DFT results

Within LAK on r2SCAN geometries, an O atom (bonded to 4 In; 2.58 Å from the defect) at an O vacancy holding two H (charge 0; as two H on metals; the missing O was bonded to 4 In; nearest metals In at 1.9 Å, In at 2.1 Å, In at 2.4 Å, In at 2.6 Å and In at 3.4 Å) in amorphous InZnO_x (In/Zn = 2/1) (remark: such values missed their lab check; a learned potential made the glass) is found to have a NQCC C_Q for ¹⁷O of 1.70 MHz.
the reactant complex of the gas-phase protolysis Ti(N(CH3)2)2Cl2 + CH3OH → Ti(N(CH3)2)2(CH3O)Cl + HCl (singlet) was studied in ωB97X-D3(BJ), where its length of the Ti–Cl bond that is cleaved in the reaction equals 2.30 Å, its MBO(Ti–Cl) for the bond broken during the reaction equals 0.94, its length of the H–O bond that is cleaved in the reaction equals 0.97 Å, its MBO(H–O) for the bond broken during the reaction equals 0.93, its distance between the Ti and O atoms that become bonded in the reaction equals 2.33 Å and its Ti-O Mayer bond order (bond formed by the reaction) equals 0.26.